Computed values

GGA-PBE predicts that TiO2 (P42/nmc) has a lowest optical phonon at the zone centre (negative if imaginary) of -61.79 cm⁻¹.

GGA-PBEsol gives BiNaS2 (R-3m) (under 3 GPa) a lowest optical phonon at the zone centre (negative if imaginary) of 103.3 cm⁻¹ and a mean electronic relative permittivity of 8.822.

PET-OMat-S (machine-learned potential) gives Mo2Ni (I4/mmm) a lowest optical phonon at the zone centre (negative if imaginary) of 125.2 cm⁻¹.

PET-MAD-S 1.6 (machine-learned potential) gives CuLaPCl (R3m) a lowest optical phonon at the zone centre (negative if imaginary) of 40.72 cm⁻¹.

MACE-MPA-0+D3(BJ) (machine-learned potential) predicts that ordered Hf0.5Ti0.5S2 (P-3m1) has a lowest optical phonon at the zone centre (negative if imaginary) of 29.02 cm⁻¹.

PBE+D3(BJ) predicts that Ti2SiO2 (I-4m2) has a lowest optical phonon at the zone centre (negative if imaginary) of -75.21 cm⁻¹.

MACE-MPA-0 (machine-learned potential) predicts that Hf2TiVO8 (P2) has a lowest optical phonon at the zone centre (negative if imaginary) of -105.2 cm⁻¹.

PBE+D3(BJ) predicts that ordered AlSe0.5S0.5 (P-6m2) (under 4 GPa) has a lowest optical phonon at the zone centre (negative if imaginary) of 43.48 cm⁻¹ and a mean electronic relative permittivity of 7.270.